Calculated properties

At the hybrid DFT (HSE06) level, Hf incorporated on the Y sublattice (HfY) (site 1 of 2) in monoclinic Y₃Sc₂InN₆ (space group C2/m, #12) (on 1 of 9 sublattice sites) shows a ΔE_sub of -0.47 eV.
According to PET-MAD-S 1.6 (machine-learned potential), Cl incorporated on the C sublattice (ClC) (site 1 of 2) in 4H-carborundum (on 1 of 16 sublattice sites) has a ΔE_sub of 3.70 eV.
According to DFT (PBEsol), Ni substituting for Co in CoSn2 (space group I4/mcm) (1 in 8) has a ΔE_sub of -0.19 eV.
At the r2SCAN+rVV10 level, Bi substituting for Te in KNaCu2Te2 (space group P-3m1) (1 in 8) shows a ΔE_sub of 1.83 eV.
At the DFT-LDA level, Cl incorporated on the O sublattice (ClO) (next to 1 Bi) in rhombohedral La₆BiO₁₂ (space group R-3, #148) (on 1 of 24 sublattice sites) (remark: doubtful: it includes the strain energy of another functional's geometry) shows a ΔE_sub of -0.04 eV.
According to DFT-LDA, Au incorporated on the Rh sublattice (AuRh) (5-fold site) in tetragonal La₂Rh₃ZnSi₄ (space group P-4m2, #115) (on 1 of 12 sublattice sites) (remark: doubtful: it includes the strain energy of another functional's geometry) has a ΔE_sub of 0.57 eV.
At the hybrid DFT (HSE06) level, Sn incorporated on the Ga sublattice (SnGa) (site 2 of 3) in monoclinic Ga₃AlBAs₅ (space group Cm, #8) (on 1 of 15 sublattice sites) (remark: doubtful: it includes the strain energy of another functional's geometry) shows a ΔE_sub of 1.87 eV.
According to DFT (PBEsol), Ru incorporated on the Rh sublattice (RuRh) (site 1 of 3) in orthorhombic Sr₂LaRh₄Sb₃ (space group C222, #21) (on 1 of 12 sublattice sites) has a ΔE_sub of 0.70 eV.
At the r2SCAN+D3(BJ)-ATM level, Ga incorporated on the Mg sublattice (GaMg) in tetragonal Mg₂ZrO₄ (space group I4₁/amd, #141) (on 1 of 8 sublattice sites) (remark: doubtful: it includes the strain energy of another functional's geometry) shows a ΔE_sub of 4.78 eV.
At the BEEF-vdW level, Li incorporated on the Ni sublattice (LiNi) in tetragonal nickel(II) chromite (on 1 of 4 sublattice sites) (remark: doubtful: it includes the strain energy of another functional's geometry) shows a ΔE_sub of -3.73 eV.
At the PET-OMat-S (machine-learned potential) level, Zn incorporated on the In sublattice (ZnIn) in tetragonal Au₅InGe (space group P4/mmm, #123) (on 1 of 4 sublattice sites) shows a ΔE_sub of 0.01 eV.
According to SevenNet-l3i5 (machine-learned potential), F incorporated on the O sublattice (FO) (site 1 of 7) in monoclinic ThTa₂O₇ (space group C2/m, #12) (on 1 of 28 sublattice sites) has a ΔE_sub of -0.10 eV.